Simulation summary

compound; system; theory; remark; effective coordination number around Er; mean bond distance of Er to its bonded neighbours [Å]; effective coordination number around Zr; mean bond distance of Zr to its bonded neighbours [Å]; effective coordination number around O; mean bond distance of O to its bonded neighbours [Å]
Pca2₁ ZrO2 with 12.5% Er on cation sites, compensated by vacancies on 3.12% of O sites; 0 GPa, Zr28Er4O62 quasirandom supercell, single configuration; r²SCAN+rVV10; a more distorted form of the stress-free polar phase is lower; 6.8; 2.287; 6.5; 2.137; 3.3; 2.148